Formula & Space group & Case & Method & Remark & Result \\
\hline
triclinic SnGaIn$_{6}$P$_{6}$ & P1 & small pair separation & HSE06 & doubtful: it includes the strain energy of another functional's geometry & pair interaction energy (negative = attractive) -1.430 eV \\
N2S3Cl2 & P21 & - & r²SCAN+D4 & - & CBM effective mass 1.27 mₑ \\
Rb2MgHF3 & - & (100) film, about 10 Å thick ({100} on the underlying tetragonal axes), with Tl for the outermost Rb & r2SCAN & - & conduction band minimum below the vacuum level 2.6 eV \\
tetragonal Ni$_{9}$CeSi$_{2}$ & I4$_{1}$/amd & Co at the Ni position (Co$_{\mathrm{Ni}}$) (12-fold site), sublattice concentration 1/18 & r²SCAN+rVV10 & - & near-Fermi-level density of states (DOS, window half-width ≈ 0.4 eV) 1.041 states/eV per atom \\
In4NAs3 & P21 & Pb substituting for In (site 2 of 4), 1 in 16 & HSE06 & - & theoretical widest DOS gap near the Fermi level E$_{F}$ 0.227 eV; theoretical E$_{gap}$ (HOMO-LUMO) 0.000 eV \\
orthorhombic SnGe$_{11}$ & C222 & neutral Ge vacancy defect (Vac$_{\mathrm{Ge}}$) (site 4 of 5), simulation box of 24 atoms & LDA & - & near-Fermi-level density of states (DOS, window half-width ≈ 0.4 eV) 0.259 states/eV per atom \\
rhombohedral In$_{2}$Li$_{3}$ (10$\bar{1}$1) & R$\bar{3}$m & 3.9 Å thick layer & r2SCAN & - & near-Fermi-level density of states (DOS, window half-width ≈ 0.2 eV) 0.638 states/eV per atom \\
AgCu3 & P4/nmm & (100) surface, 5.5 Å film & SG4 & - & work function Φ 4.4 eV \\